Calculated properties

According to PET-OMat-S (machine-learned potential), tetragonal Ce2In8Pd (P4/mmm, #123) (+1.5% strain applied along the [100] axis) has an energy relative to the unstrained structure of 1.481 meV/atom and a uniaxial stress (tension positive) of 1.228 GPa.
At the GGA-PBEsol level, KVCl6 (F-43m) (+2% uniaxial strain along [111]) shows an energy relative to the unstrained structure of 0.242 meV/atom and a uniaxial stress (tension positive) of 0.219 GPa.
At the r²SCAN level, tetragonal Ca6O2SiSn (P4/mmm, #123) (under biaxial strain of -2.4% in the (110) plane) shows an energy relative to the unstrained structure of 12.68 meV/atom and an average in-plane normal stress (+ tensile, − compressive) of -3.938 GPa.
According to GGA-PBEsol, rhombohedral AcBiCd2O6 (R3, #146) (under biaxial strain of -1.2% in the (0001) plane) has an energy relative to the unstrained structure of 2.957 meV/atom and an average in-plane normal stress (+ tensile, − compressive) of -2.485 GPa.
According to PET-MAD-S 1.6+D3(BJ) (machine-learned potential), InAl3S4 (P63mc) (+3% biaxial strain in the (0001) plane) has an energy relative to the unstrained structure of 16.85 meV/atom and an average in-plane normal stress (+ tensile, − compressive) of 3.775 GPa.
At the PET-OMAD-S+D3(BJ) (machine-learned potential) level, monoclinic Cd2S2Se3TeZn4 (Cm, #8) (-1% strain applied along the [001] axis) shows an energy relative to the unstrained structure of 0.460 meV/atom and a uniaxial stress (tension positive) of -0.618 GPa.
According to r²SCAN, triclinic Ag2GeHgOSTe2 (P1, #1) (under biaxial strain of -1% in the (001) plane) (remark: doubtful: it relaxed to a cell whose proportions differ from the given one's by over 8%) has an energy relative to the unstrained structure of 0.725 meV/atom and an average in-plane normal stress (+ tensile, − compressive) of -0.400 GPa.
At the DFT-LDA level, blue gold (AuIn2) ((110) in-plane biaxial strain of +3%, no out-of-plane cell relaxation) (remark: doubtful) shows an energy relative to the unstrained structure of 19.23 meV/atom.
At the PET-OMAD-S (machine-learned potential) level, trigonal Pb5S3SnTe3 (P3m1, #156) (-2.4% strain applied along the [0001] axis) shows an energy relative to the unstrained structure of 1.841 meV/atom and a uniaxial stress (tension positive) of -0.751 GPa.
At the LAK level, rutile SnO2 (P42/mnm) (+2.25% shear strain between [110] and [001]) shows an energy relative to the unstrained structure of 1.960 meV/atom and a stress in shear of 2.283 GPa.
According to r²SCAN, BaGe4O9 (P321) (-1.6% biaxial strain in the (11-20) plane) has an energy relative to the unstrained structure of 3.857 meV/atom and an average in-plane normal stress (+ tensile, − compressive) of -2.714 GPa.
At the GGA-PBEsol level, PbHfS3 (R3c) (-2.4% biaxial strain in the (0001) plane, other dimensions held) (remark: doubtful: two programs disagree under PBEsol) shows an energy relative to the unstrained structure of 18.62 meV/atom.